{"compound": "UPd5Al2", "space_group": "No. 69", "system": "N_i^× center, 32-atom simulation cell", "method": "HISS", "net μ_spin per cell [μB]": 7.914, "largest atomic spin magnetic moment [μB]": 1.889}
{"compound": "Ag2SiS3", "space_group": "P21/c", "system": "Pt substituting for Ag (4-fold site), 1 in 8", "method": "r2SCAN meta-GGA", "net μ_spin per cell [μB]": 1, "largest atomic spin magnetic moment [μB]": 0.364}
{"compound": "RbNaTa2O6", "space_group": "No. 123", "system": "Vac_O^× center (2-fold site), 30-atom simulation cell", "method": "DFT (PBEsol)", "remark": "doubtful: the moment doesn't fit the electron count, so bands are partly filled on this k-mesh", "net μ_spin per cell [μB]": 0.670, "largest atomic spin magnetic moment [μB]": 0.036}
{"compound": "layered LiNbO2", "system": "B_O center, 1/16 substitution", "method": "DFT-LDA", "remark": "doubtful: the moment doesn't fit the electron count, so bands are partly filled on this k-mesh", "net μ_spin per cell [μB]": 0.517, "largest atomic spin magnetic moment [μB]": 0.070}
{"compound": "Na2TlBiI6", "space_group": "No. 146", "system": "Vac_I^× center (site 1 of 2), 30-atom simulation cell", "method": "r²SCAN+D3(BJ)", "net μ_spin per cell [μB]": 1, "largest atomic spin magnetic moment [μB]": 0.393}
{"compound": "SrGa2B2O7", "space_group": "No. 63", "system": "Vac_Ga^× center, 48-atom simulation cell", "method": "r²SCAN+D3(BJ)-ATM", "net μ_spin per cell [μB]": 3, "largest atomic spin magnetic moment [μB]": 0.727}
{"compound": "LiScTl2F6", "space_group": "Fm-3m", "system": "neutral Sc vacancy, 40-atom cell", "method": "r2SCAN meta-GGA", "net μ_spin per cell [μB]": 1, "largest atomic spin magnetic moment [μB]": 0.235}
{"compound": "MgHfTi2O7", "space_group": "No. 5", "system": "Ti_i^× center, 33-atom simulation cell", "method": "MS-PBEl", "net μ_spin per cell [μB]": 2, "largest atomic spin magnetic moment [μB]": 1.226}